Ag3Ir3Mo2W4 (Pm, no. 6), neutral Ag antisite on the Ir site (AgIr) (next to 2 Ag, 2 Ir, 4 Mo and 4 W), 24-atom supercell, referenced to the pure elements / vdW-DF (remark: doubtful: it includes the strain energy of another functional's geometry) / formation energy 2.18 eV
Pb2SeTe (P1, no. 1), neutral Te antisite on the Pb site (TePb) (site 5 of 6), 24-atom supercell, referenced to the pure elements / r2SCAN / formation energy 2.14 eV
HfZr2TiO8 (Pm), neutral O vacancy (site 4 of 8), 24-atom cell, from the pure elements / MACE-MPA-0+D3(BJ) (machine-learned potential) / formation energy 5.45 eV
SiGe5N8 (Pm), neutral Ge vacancy (site 4 of 5), 42-atom cell, from the pure elements / PBE / formation energy 8.72 eV
ZnCd3S3Se (Ima2, no. 46), neutral S vacancy defect (VS) (site 2 of 2), 32-atom supercell, referenced to the pure elements / r2SCAN (remark: doubtful: it includes the strain energy of another functional's geometry) / formation energy 2.87 eV
ZrHfSi2O8 (I-4m2, no. 119), neutral Si vacancy defect (VSi) (site 1 of 2), 36-atom supercell, referenced to the pure elements / revPBE (remark: doubtful: it includes the strain energy of another functional's geometry) / formation energy 13.88 eV
Sc5N4P (R-3m), neutral Sc vacancy (site 3 of 3), 30-atom cell, from the pure elements / PBE / formation energy 6.19 eV
hexagonal HfB2, neutral B vacancy defect (VB), Hf-rich environment, 24 atoms per supercell / r2SCAN / formation energy 2.11 eV
Hf2CN (C2/m, no. 12), neutral C vacancy defect (VC), 32-atom supercell, referenced to the pure elements / PET-OMAD-S (machine-learned potential) / formation energy 2.18 eV
HgGeSb2Te5 (P3m1, no. 156), neutral O at an interstitial site (O(i)), 36-atom supercell, referenced to the pure elements / MACE-MPA-0 (machine-learned potential) (remark: doubtful: it includes the strain energy of another functional's geometry) / formation energy -0.70 eV
HgCdPI (Pmm2, no. 25), neutral Hg vacancy defect (VHg), 32-atom supercell, referenced to the pure elements / MACE-MPA-0 (machine-learned potential) / formation energy 1.16 eV
HgSnCO (R3m), neutral C vacancy, 64-atom cell, from the pure elements / PBEsol (remark: doubtful: it includes the strain energy of another functional's geometry) / formation energy 0.29 eV
MoWS3Se (P3m1, no. 156), neutral Se vacancy defect (VSe), 24-atom supercell, referenced to the pure elements / LDA (remark: doubtful: it includes the strain energy of another functional's geometry) / formation energy 2.83 eV
WSiC2 (P63mc), neutral Cu interstitial, 32-atom cell, from the pure elements / PBEsol / formation energy 1.17 eV
ZnCdMg2O4 (P3m1, no. 156), neutral Mg vacancy defect (VMg) (site 2 of 2), 32-atom supercell, referenced to the pure elements / MS2 (remark: doubtful: it includes the strain energy of another functional's geometry) / formation energy 8.26 eV
Sn2Si3Ge5 (Cm, no. 8), neutral Ge vacancy defect (VGe) (site 4 of 5), 30-atom supercell, referenced to the pure elements / optB86b-vdW (remark: doubtful: it includes the strain energy of another functional's geometry) / formation energy 2.26 eV